Cs2K3NaH4Br2 (space group Amm2) was studied in DFT-PBEsol, where its isotropic shear modulus μ (Hill approximation) equals 3.46 GPa, its aggregate Young's modulus Y (VRH) equals 9.49 GPa, its Poisson's ratio (Hill) equals 0.369, its polycrystalline longitudinal sound velocity equals 2.580 km s⁻¹ and its S-wave velocity of the polycrystalline material equals 1.174 km s⁻¹.
orthorhombic AlSiTa (space group Fdd2) was studied in PET-OMAD-S (machine-learned potential), where its isotropic shear modulus μ (Hill approximation) equals 86.51 GPa, its aggregate Young's modulus Y (VRH) equals 219.7 GPa, its Poisson's ratio (Hill) equals 0.270, its polycrystalline longitudinal sound velocity equals 5.648 km s⁻¹, its S-wave velocity of the polycrystalline material equals 3.172 km s⁻¹ and its elastic Debye temperature θ_D equals 424.3 K.
cubic AuCl3Cs4 (space group Pm-3m) was studied in MACE-MPA-0 (machine-learned potential), where its isotropic shear modulus μ (Hill approximation) equals 5.06 GPa, its aggregate Young's modulus Y (VRH) equals 13.29 GPa, its C11 equals 23.45 GPa, its C12 equals 6.06 GPa, its C44 equals 3.46 GPa and its frequency of the highest optical mode at Γ in the computed cell equals 107.0 cm^-1.
Within MACE-MPA-0 (machine-learned potential), Zr2FeRh (space group P4/mmm) is found to have an isotropic shear modulus μ (Hill approximation) of 42.86 GPa, an aggregate Young's modulus Y (VRH) of 116.7 GPa, a C11 of 216.7 GPa, a C12 of 103.2 GPa, a C13 of 105.7 GPa and a C33 of 202.7 GPa.
Within PET-OMAD-S (machine-learned potential), tetragonal ordered Cd0.75Zn0.25Te (space group P-4m2) is found to have an isotropic shear modulus μ (Hill approximation) of 15.62 GPa, an aggregate Young's modulus Y (VRH) of 41.67 GPa, a C11 of 66.12 GPa, a C12 of 22.88 GPa, a C13 of 36.23 GPa and a C33 of 54.25 GPa.
RbVOCl4 (space group C2) was studied in DFT-r2SCAN, where its isotropic shear modulus μ (Hill approximation) equals 6.08 GPa, its aggregate Young's modulus Y (VRH) equals 15.46 GPa, its frequency of the highest optical mode at Γ in the computed cell equals 1056 cm^-1, its Poisson's ratio (Hill) equals 0.270, its polycrystalline longitudinal sound velocity equals 2.661 km s⁻¹ and its S-wave velocity of the polycrystalline material equals 1.493 km s⁻¹.
Within DFT-PBEsol, tetragonal H2SeSr2 (space group I4/mmm) is found to have an isotropic shear modulus μ (Hill approximation) of 24.17 GPa, an aggregate Young's modulus Y (VRH) of 61.31 GPa, a C11 of 103.9 GPa, a C12 of 12.61 GPa and a C13 of 22.34 GPa.
Within DFT-PBEsol, CrAlF6 (space group R-3) is found to have an isotropic shear modulus μ (Hill approximation) of 50.93 GPa, an aggregate Young's modulus Y (VRH) of 105.9 GPa, a C11 of 93.31 GPa, a C12 of -27.89 GPa, a C13 of 32.19 GPa and a C33 of 136.5 GPa.
rhombohedral ordered In0.8Ga0.2P0.2Sb0.8 (space group R3m) was studied in SevenNet-l3i5 (machine-learned potential), where its isotropic shear modulus μ (Hill approximation) equals 14.05 GPa, its aggregate Young's modulus Y (VRH) equals 37.58 GPa, its C11 equals 56.39 GPa, its C12 equals 30.21 GPa, its C13 equals 26.20 GPa and its C33 equals 69.53 GPa.
tetragonal Tl2Zn (space group I4/mcm) was studied in PET-OMat-S (machine-learned potential), where its isotropic shear modulus μ (Hill approximation) equals 9.36 GPa, its aggregate Young's modulus Y (VRH) equals 25.44 GPa, its C11 equals 42.74 GPa, its C12 equals 24.99 GPa, its C13 equals 23.44 GPa and its C33 equals 42.18 GPa.
triclinic InLiSeSnTe3 (space group P1) was studied in PET-OMAD-S (machine-learned potential), where its isotropic shear modulus μ (Hill approximation) equals 12.47 GPa, its aggregate Young's modulus Y (VRH) equals 31.15 GPa, its Poisson's ratio (Hill) equals 0.249, its polycrystalline longitudinal sound velocity equals 2.661 km s⁻¹, its S-wave velocity of the polycrystalline material equals 1.538 km s⁻¹ and its elastic Debye temperature θ_D equals 160.8 K.
Within PET-OMat-S (machine-learned potential), rhombohedral GaLaNiPt (space group R3m) is found to have an isotropic shear modulus μ (Hill approximation) of 29.70 GPa, an aggregate Young's modulus Y (VRH) of 79.86 GPa, a C11 of 154.3 GPa, a C12 of 70.32 GPa, a C13 of 59.95 GPa and a C33 of 102.1 GPa.
Within PET-MAD-S 1.6 (machine-learned potential), tetragonal Cu3Mg4Zn (space group P4/mmm) is found to have an isotropic shear modulus μ (Hill approximation) of 31.87 GPa, an aggregate Young's modulus Y (VRH) of 82.83 GPa, a C11 of 136.1 GPa, a C12 of 7.93 GPa, a C13 of 62.29 GPa and a C33 of 82.61 GPa.
Within MACE-MPA-0 (machine-learned potential), LaEr2Ga (space group P4/mmm) is found to have an isotropic shear modulus μ (Hill approximation) of 28.22 GPa, an aggregate Young's modulus Y (VRH) of 70.60 GPa, a C11 of 89.72 GPa, a C12 of 31.13 GPa, a C13 of 33.03 GPa and a C33 of 58.99 GPa.
rhombohedral Be3Cd2S2Te3 (space group R3m) was studied in PET-OMAD-S+D3(BJ) (machine-learned potential), where its isotropic shear modulus μ (Hill approximation) equals 23.03 GPa, its aggregate Young's modulus Y (VRH) equals 61.27 GPa, its C11 equals 85.96 GPa, its C12 equals 40.82 GPa, its C13 equals 41.20 GPa and its C33 equals 133.5 GPa.
Co2AsPO8 (space group P-1) was studied in rVV10, where its isotropic shear modulus μ (Hill approximation) equals 55.42 GPa, its aggregate Young's modulus Y (VRH) equals 136.2 GPa, its frequency of the highest optical mode at Γ in the computed cell equals 681.5 cm^-1, its formation energy referenced to the C2/m phases of CoAsO4 and CoPO4 equals 5.698 meV per atom and its Poisson's ratio (Hill) equals 0.229.